Calculated properties

Formula, System, Method, Remark, Atoms-in-molecules (AIM) charge on W in the ground state [e], Atoms-in-molecules (AIM) charge on W with the core vacancy present and its charge counted [e]
clean (110) surface of tungsten, "surface W atom (bonded to 10 W, and to 2 Cl of the adsorbate; 0.1 Å above the adsorbate-free surface's top heavy atom) beside the adsorbed product of the step TiCl2* → TiCl* + Cl* (earlier: TiCl4 dissociates at its bond to Cl, then the fragment gives Cl to the face), adsorbed at an areal density of 0.88/nm²", r²SCAN on r²SCAN+rVV10 geometries, the product may have lower forms, 0.23, -0.30